Simulation summary

adsorbed RhCl3 on the Si-terminated (011) surface of MnP-type RhSi (axis convention b < a < c) was studied in rev-vdW-DF2 (remark: some starts fell apart, so it may be short-lived), where its zero-point energy change on adsorption equals 0.02 eV, its net Bader charge on the adsorbate equals -1.63 e, its work function change on adsorption (one adsorbate per 1.58 nm²) equals 0.46 eV and its highest harmonic wavenumber of the adsorbate equals 294 cm-1.
Within PBE0-D3(BJ), the gas-phase reaction Hf(CF3)Cl3 → HfCl3 + CF3 (remark: not checked against measurements) is found to have a bond dissociation enthalpy at 298 K of 282.0 kJ/mol and a reaction entropy at 298 K and 1 bar of 170 J/(mol K).
a 5-atom Al cluster on Ru(0001) (lowest flat-lying form) was studied in r²SCAN+rVV10, where its shortest Al-Al distance within the cluster equals 2.73 Å, its shortest distance to a surface Ru atom equals 2.49 Å, its net Bader charge on the cluster equals 5.44 e, its net Hirshfeld spin moment on the cluster equals 0.0 μB and its adhesion energy against the free cluster frozen in this shape (positive if bound) equals 14.73 eV.
an O dangling bond (backed by one Si) near the interface of SiO2 on the polar faces of 4H-SiC (3.3 Å into the amorphous SiO2 from interface 1, the Si face, (0001), of 4H-SiC against SiO2, Fermi level at the VBM of 4H-SiC, against H2 molecules) was studied in r2SCAN (remark: one site in one model; not checked against measurements), where its formation energy from the H-passivated site (charge 0) equals 3.19 eV and its formation energy from the H-passivated site (charge -1) equals 3.78 eV.